First-principles data

transition-state theory on ωB97M-V//r2SCAN+rVV10 predicts that the reaction Ge2H6 → GeH3* + GeH3* (opening one of the surface's Si-O bonds) on amorphous SiO2 dried to 1.4 free OH per nm², with strained Si atoms exposed (1.45 nm² surface unit cell, gas-phase pressure of 10 Pa) (remark: r2SCAN+rVV10 missed its lab check on sticking probabilities; one patch of a glass that a learned potential made; the slab has a lower form; with estimated vibrations) has a log10 of the rate constant of the reaction from the adsorbed state in s⁻¹ (250 °C) of -2.5.